Calculated properties

## rhombohedral TiHSeBr (R3m, #160)
HSE06 hybrid DFT results
computed minimum vertical gap between the valence and conduction bands: 2.16 eV
computed energy gap including spin-orbit interaction: 1.71 eV

## triclinic C8H24N4O20P4 (P-1, #2)
r²SCAN+rVV10 results
computed minimum vertical gap between the valence and conduction bands: 5.64 eV

## Sr2HfVO6 (C2/m)
HSE06 hybrid DFT results
computed minimum vertical gap between the valence and conduction bands: 2.41 eV
computed energy gap including spin-orbit interaction: 2.41 eV

## hexagonal NaNd3GeS7 (P6_3, #173)
HSE06 hybrid DFT results
remark: 4f levels left out
computed minimum vertical gap between the valence and conduction bands: 3.11 eV